We ran HSE on Cs2PdF6 [Fm-3m] (on the lattice of Fr2PdF6) and found that its incompressibility is 11 GPa.
We ran PET-OMat-S (machine-learned potential) on PdCo4Fe3 [Pm] and found that its incompressibility is 180 GPa.
We ran r²SCAN on ordered LiCdP0.5Sb0.5 [R3m] and found that its incompressibility is 49 GPa.
When Ga2Cu6Ca [P4/mmm] is calculated with GGA-PBEsol, the incompressibility is 100 GPa.
When MgAg2Sr2O2Se2 [I4/mmm] is calculated with PET-OMat-S (machine-learned potential), the incompressibility is 66 GPa.
We ran GFN1-xTB (tight binding) on B4AlP3As2 [Imm2] and found that its incompressibility is 130 GPa.
We ran GFN1-xTB (tight binding) on AgNb8 [I4/mmm] and found that its incompressibility is 111 GPa.
When PbGe2Si5 [Pmm2] is calculated with PET-OMAD-S (machine-learned potential), the incompressibility is 70 GPa.